{"compound": "(01-12)-oriented Zr5In2C3 surface", "space_group": "R-3m", "system": "top layer In, then Zr, Zr, C and ZrC", "method": "r²SCAN", "direction-averaged surface stress (tensile positive) [N/m]": 1.4}
{"compound": "Ge0.933Ru0.067Te", "space_group": "R3m", "system": "chemically disordered alloy", "method": "r2SCAN+rVV10", "E_form [eV atom⁻¹]": 0.0}
{"compound": "CoFeSe4", "space_group": "P2/m", "method": "r2SCAN+rVV10", "area-normalized exfoliation energy [meV Å⁻²]": 24.8, "E_exfoliation [meV/atom]": 88, "interlayer binding energy without relaxation of the isolated layer [meV Å⁻²]": 33.5, "N(E_F) of the monolayer [per eV per atom]": 0.36, "monolayer WF [eV]": 5.41}
{"compound": "(103)-oriented Cu2BeSnSe4 surface", "space_group": "I-4", "system": "top layer Sn, then Se, from the bulk band edges", "method": "HSE06", "ionization potential (IP) [eV]": 5.5}
{"compound": "(100)-oriented Y4ON3 surface", "space_group": "Pm-3m", "system": "top layer Y2ON, then Y2N2", "method": "r²SCAN", "work function Φ [eV]": 1.7}
{"compound": "(110)-oriented AgSiTeO6 surface", "space_group": "C2/c", "system": "top layer Si, then 2 O (out of TeO2), O, O, Te (out of TeO2) and Ag2O4, from the bulk band edges", "method": "r²SCAN", "EA [eV]": 5.6}
{"compound": "AgAlP2S6", "space_group": "Fdd2", "system": "S vacancy, site 16b at 0.03 0.27 0.66, in the growth that favours it most", "method": "r2SCAN with HSE06 band edges", "remark": "further charges may be stable", "defect formation energy at mid-gap [eV]": 0.63}
{"compound": "CaTiTeO6", "space_group": "P312", "system": "H interstitial defect", "method": "r2SCAN with HSE06 band edges", "number of unpaired electrons in the +1 charge state": 0.00, "number of unpaired electrons in the 0 charge state": 1, "number of unpaired electrons in the -1 charge state": 0.00}